DFT results

HSE06 predicts that an Os substitutional on Ga in alpha-gallium nitride (charge +2, spin 1/2, about Cs symmetry, nucleus: Ga with 4 N at 1.91 to 2.05 Å, 3.21 Å from the atom with the most spin, mean of 2 alike) (remark: the isotropic part lacks core polarization) has a principal ⁶⁹Ga hyperfine value (smallest in size) of 35.7 MHz, a principal ⁶⁹Ga hyperfine value (middle in size) of 36.3 MHz and a principal ⁶⁹Ga hyperfine value (largest in size) of 54.9 MHz.